Computed values

PET-MAD-S 1.6 (machine-learned potential) run on orthorhombic W2MoO9 in Cmmm, #65 finished: lowest optical phonon at the zone centre (negative if imaginary) = -351.9 cm⁻¹
PET-MAD-S 1.6 (machine-learned potential) run on hexagonal TaVC2 in P6_3mc, #186 finished: lowest optical phonon at the zone centre (negative if imaginary) = 85.85 cm⁻¹